First-principles data

compound	case	theory	remark	O K-edge XANES peak height (absolute cross section, peak 1 of 4) [Mb]	O K-edge XAS intensity at the top of peak 2 of 4 (as a cross section) [Mb]	peak absorption cross section σ_peak at the oxygen K edge (3rd peak out of 4) [Mb]	O K-edge XAS peak cross-section (peak 4 of 4) [Mb]
non-crystalline InGaZnO4	O atom (neighbours Ga at 1.79 Å (which has 4 O), Zn at 1.90 Å (5 O), Zn at 2.05 Å (5 O)), defect-free, quenched sample 3, 1 eV broadening, energy scale calibrated to ZnO's measured peak	LAK with a full core hole on r²SCAN geometries	not checked against measurements; a learned potential made the glass	0.88	0.69	0.43	0.47